[DFT (PBEsol)] YSeH (space group #187): onset of the high-absorption region (α ≥ 10/μm) = 2.853 eV, reflectance at 589 nm = 31.06 %, refractive index at a wavelength of 589 nm = 3.501, optical extinction coefficient at a wavelength of 589 nm = 0.234, refractive index at a wavelength of 193 nm = 1.790, optical extinction coefficient at a wavelength of 193 nm = 2.300
[hybrid DFT (HSE06)] Mg4SSe2Te (space group #5): onset of the high-absorption region (α ≥ 10/μm) = 4.660 eV, reflectance at 589 nm = 13.72 %, refractive index at a wavelength of 589 nm = 2.177, optical extinction coefficient at a wavelength of 589 nm = 0.000, refractive index at a wavelength of 193 nm = 2.585, optical extinction coefficient at a wavelength of 193 nm = 1.773
[hybrid DFT (HSE06)] AgSnTlS3 (space group #63), (001) in-plane biaxial strain of +1.6%: onset of the high-absorption region (α ≥ 10/μm) = 2.075 eV, reflectance at 589 nm = 33.94 %, refractive index at a wavelength of 589 nm = 3.716, refractive index at a wavelength of 193 nm = 1.495, optical extinction coefficient at a wavelength of 193 nm = 1.884
[r2SCAN+D3(BJ)] Cu2BiSbS2Cl4 (space group Amm2): onset of the high-absorption region (α ≥ 10/μm) = 1.790 eV, reflectance at 589 nm = 28.82 %, refractive index at a wavelength of 589 nm = 3.165, optical extinction coefficient at a wavelength of 589 nm = 0.662, refractive index at a wavelength of 193 nm = 1.642, optical extinction coefficient at a wavelength of 193 nm = 2.027
[MN12-SX] SrCu2SiSe4 (space group #23): onset of the high-absorption region (α ≥ 10/μm) = 3.162 eV, reflectance at 589 nm = 21.45 %, refractive index at a wavelength of 589 nm = 2.725, optical extinction coefficient at a wavelength of 589 nm = 0.034, refractive index at a wavelength of 193 nm = 2.564, optical extinction coefficient at a wavelength of 193 nm = 1.767
[hybrid DFT (HSE06)] RaPtCl6 (space group #166), (0001) in-plane biaxial strain of +0.75%: onset of the high-absorption region (α ≥ 10/μm) = 3.613 eV, reflectance at 589 nm = 12.13 %, refractive index at a wavelength of 589 nm = 2.069, optical extinction coefficient at a wavelength of 589 nm = 0.000, refractive index at a wavelength of 193 nm = 1.634, optical extinction coefficient at a wavelength of 193 nm = 0.702
[B3LYP] chalcopyrite-type zinc tin phosphide, (001) in-plane biaxial strain of +2%: onset of the high-absorption region (α ≥ 10/μm) = 2.698 eV, reflectance at 589 nm = 31.28 %, refractive index at a wavelength of 589 nm = 3.529, optical extinction coefficient at a wavelength of 589 nm = 0.173, refractive index at a wavelength of 193 nm = 1.881, optical extinction coefficient at a wavelength of 193 nm = 2.826
[DFT (PBEsol)] indium monosulfide (space group #58), shear strain of +2.25% between the [010] and [100] directions: onset of the high-absorption region (α ≥ 10/μm) = 1.767 eV, reflectance at 589 nm = 36.09 %, refractive index at a wavelength of 589 nm = 3.923, optical extinction coefficient at a wavelength of 589 nm = 0.565, refractive index at a wavelength of 193 nm = 1.746, optical extinction coefficient at a wavelength of 193 nm = 2.199
[DFT (r2SCAN)] Lu2Pt2O7 (space group Fd-3m), -2.4% biaxial strain in the (111) plane: onset of the high-absorption region (α ≥ 10/μm) = 3.199 eV, reflectance at 589 nm = 22.59 %, refractive index at a wavelength of 589 nm = 2.812, optical extinction coefficient at a wavelength of 589 nm = 0.000, refractive index at a wavelength of 193 nm = 1.963, optical extinction coefficient at a wavelength of 193 nm = 1.194
[hybrid DFT (HSE06)] cadmium selenide (space group #217), in the HgSe lattice: onset of the high-absorption region (α ≥ 10/μm) = 2.864 eV, reflectance at 589 nm = 18.87 %, refractive index at a wavelength of 589 nm = 2.503, optical extinction coefficient at a wavelength of 589 nm = 0.262, refractive index at a wavelength of 193 nm = 1.531, optical extinction coefficient at a wavelength of 193 nm = 1.550 [observed: unstrained CdSe (P63mc): refractive index 2.5 (300 K)]
[hybrid DFT (HSE06)] cubic rubidium cadmium fluoride (space group #221): onset of the high-absorption region (α ≥ 10/μm) = 7.269 eV, reflectance at 589 nm = 3.293 %, refractive index at a wavelength of 589 nm = 1.443, optical extinction coefficient at a wavelength of 589 nm = 0.000, refractive index at a wavelength of 193 nm = 1.599, optical extinction coefficient at a wavelength of 193 nm = 0.000
[DFT (PBEsol)] chalcopyrite-type CuPN2, +2.4% biaxial strain in (001), no Poisson relaxation: onset of the high-absorption region (α ≥ 10/μm) = 2.925 eV, reflectance at 589 nm = 23.67 %, refractive index at a wavelength of 589 nm = 2.895, optical extinction coefficient at a wavelength of 589 nm = 0.033, refractive index at a wavelength of 193 nm = 2.479, optical extinction coefficient at a wavelength of 193 nm = 0.877
[hybrid DFT (HSE06)] LaYbH2O4 (space group #6), (100) in-plane biaxial strain of -0.8%: onset of the high-absorption region (α ≥ 10/μm) = 6.603 eV, reflectance at 589 nm = 8.564 %, refractive index at a wavelength of 589 nm = 1.827, optical extinction coefficient at a wavelength of 589 nm = 0.000, refractive index at a wavelength of 193 nm = 2.247, optical extinction coefficient at a wavelength of 193 nm = 0.085
[mTASK] antimony oxybromide (space group #129): onset of the high-absorption region (α ≥ 10/μm) = 4.066 eV, reflectance at 589 nm = 17.61 %, refractive index at a wavelength of 589 nm = 2.446, optical extinction coefficient at a wavelength of 589 nm = 0.000, refractive index at a wavelength of 193 nm = 2.681, optical extinction coefficient at a wavelength of 193 nm = 1.927
[r2SCAN+rVV10] ZrS2O8 (space group #12): onset of the high-absorption region (α ≥ 10/μm) = 4.674 eV, reflectance at 589 nm = 8.741 %, refractive index at a wavelength of 589 nm = 1.839, optical extinction coefficient at a wavelength of 589 nm = 0.000, refractive index at a wavelength of 193 nm = 1.971, optical extinction coefficient at a wavelength of 193 nm = 0.214
[DD-RSH-CAM] octahydridosilsesquioxane (Si2O3H2) (space group R-3): onset of the high-absorption region (α ≥ 10/μm) = 12.03 eV, reflectance at 589 nm = 3.343 %, refractive index at a wavelength of 589 nm = 1.448, optical extinction coefficient at a wavelength of 589 nm = 0.000, refractive index at a wavelength of 193 nm = 1.508, optical extinction coefficient at a wavelength of 193 nm = 0.000
[DFT (r2SCAN)] Y5AgSe8 (space group #82), shear strain of +3.38% between the [001] and [100] directions: onset of the high-absorption region (α ≥ 10/μm) = 2.563 eV, reflectance at 589 nm = 31.27 %, refractive index at a wavelength of 589 nm = 3.536, optical extinction coefficient at a wavelength of 589 nm = 0.061, refractive index at a wavelength of 193 nm = 1.869, optical extinction coefficient at a wavelength of 193 nm = 1.931
[hybrid DFT (HSE06)] Sc3O4At (space group #123): onset of the high-absorption region (α ≥ 10/μm) = 3.661 eV, reflectance at 589 nm = 15.69 %, refractive index at a wavelength of 589 nm = 2.312, optical extinction coefficient at a wavelength of 589 nm = 0.000, refractive index at a wavelength of 193 nm = 2.531, optical extinction coefficient at a wavelength of 193 nm = 1.157
[DFT (r2SCAN)] Li4SnSiS6 (space group #1): onset of the high-absorption region (α ≥ 10/μm) = 3.251 eV, reflectance at 589 nm = 15.71 %, refractive index at a wavelength of 589 nm = 2.313, optical extinction coefficient at a wavelength of 589 nm = 0.000, refractive index at a wavelength of 193 nm = 2.352, optical extinction coefficient at a wavelength of 193 nm = 1.177
[TPSSh] double perovskite Sr2AlTaO6 (space group Fm-3m), +2% uniaxial strain along [110], other dimensions held: onset of the high-absorption region (α ≥ 10/μm) = 5.269 eV, reflectance at 589 nm = 11.90 %, refractive index at a wavelength of 589 nm = 2.053, optical extinction coefficient at a wavelength of 589 nm = 0.000, refractive index at a wavelength of 193 nm = 1.753, optical extinction coefficient at a wavelength of 193 nm = 1.251
[DFT (PBEsol)] MgLi2SiS4 (space group #121): onset of the high-absorption region (α ≥ 10/μm) = 4.123 eV, reflectance at 589 nm = 15.95 %, refractive index at a wavelength of 589 nm = 2.330, optical extinction coefficient at a wavelength of 589 nm = 0.000, refractive index at a wavelength of 193 nm = 2.380, optical extinction coefficient at a wavelength of 193 nm = 1.224
[DSH] MgVO3 (space group Cmcm), -3% biaxial strain in the (010) plane: onset of the high-absorption region (α ≥ 10/μm) = 7.416 eV, reflectance at 589 nm = 5.767 %, refractive index at a wavelength of 589 nm = 1.632, optical extinction coefficient at a wavelength of 589 nm = 0.000, refractive index at a wavelength of 193 nm = 1.803, optical extinction coefficient at a wavelength of 193 nm = 0.000
[M06-SX] Pb2LaNbO6 (space group #12): onset of the high-absorption region (α ≥ 10/μm) = 4.437 eV, reflectance at 589 nm = 16.82 %, refractive index at a wavelength of 589 nm = 2.390, optical extinction coefficient at a wavelength of 589 nm = 0.000, refractive index at a wavelength of 193 nm = 2.490, optical extinction coefficient at a wavelength of 193 nm = 1.553
[hybrid DFT (HSE06)] TlAu2PO4 (space group #121): onset of the high-absorption region (α ≥ 10/μm) = 3.142 eV, reflectance at 589 nm = 17.87 %, refractive index at a wavelength of 589 nm = 2.464, optical extinction coefficient at a wavelength of 589 nm = 0.037, refractive index at a wavelength of 193 nm = 2.249, optical extinction coefficient at a wavelength of 193 nm = 0.626